First-principles data

Q: What does HSE06 give for Ga on Sn's site in rutile SnO2 (P42/mnm) (charge +1, spin 1, about C2v symmetry, nucleus: Sn with 6 O at 2.01 to 2.19 Å, 2.19 Å from the atom with the most spin, mean of 2 alike) (remark: the isotropic part lacks core polarization)?
A: The isotropic ¹¹⁹Sn hyperfine coupling a is 57.5 MHz and the axial ¹¹⁹Sn hyperfine coupling b (A∥ = a + 2b) is 2.44 MHz.